First-principles data

formula & space group & case & method & result \\
\hline
BaAl2HfO6 & P4/mmm & at 1.5 GPa & HSE06 & computed smallest direct gap 4.001 eV \\
TiPt3SSe7 & P3m1 & -1.2% biaxial strain in the (11-20) plane & PBE+D3(BJ) & magnetic moment 0.01 μB per atom \\